| Formula | Space group | Case | Method | Remark | ΔEf [eV] |
|---|---|---|---|---|---|
| tetragonal Fe₇Ni | I4/mmm | neutral Fe monovacancy (site 1 of 3), supercell size: 32 atoms, chemical potential limit: Fe-rich | MACE-MPA-0 (machine-learned potential) | - | 1.79 |
| orthorhombic CaMn₂NAs | Cmcm | neutral Ca monovacancy, 30-atom cell, μi = μi(pure element) | DFT-PBEsol | - | 4.04 |
| rhombohedral Ti₂Cr₂C₃N | R3̄m | neutral antisite Ti on the Cr sublattice, 32-atom cell, μi = μi(pure element) | DFT (LDA) | doubtful: it includes the strain energy of another functional's geometry | -2.25 |
| tetragonal LaPt₂Zn₂ | P4/mmm | neutral Zn self-interstitial, 30-atom cell, μi = μi(pure element) | rev-vdW-DF2 | doubtful: it includes the strain energy of another functional's geometry | 0.88 |